Computed values

Within rev-vdW-DF2, the band of the symmetric C-H stretch of CH3 bonded to C (3 modes per cell) at the reacting site before the step O-H* + O-Hf(NEtMe)3* → (O)2Hf(NEtMe)2* + HNEtMe (earlier: Hf(NEtMe)4 binds at O-H and loses NEtMe as HNEtMe) on amorphous SiO2 with 4.1 OH per nm² (1.5 nm² cell) (remark: such values missed their lab check in r2SCAN+rVV10; one small patch, and a learned potential made the glass) is found to have an ω_harm (intensity-weighted mean) of 2928 cm^-1.
Within r2SCAN+rVV10, the band of the bend of OH bonded to Si (one mode per cell) at the reacting site before the step O-H* + SiMe3(NMe2) → O-SiMe3* + HNMe2 on silicon (100)-(2×1) surface with one OH group and one hydrogen atom per dimer and the groups lined up on one side of the row (cell area 1.2 nm²) is found to have a ν̃_harm of 902 cm^-1 and a harmonic vibrational frequency upon H-to-D isotopic substitution of 663 cm^-1.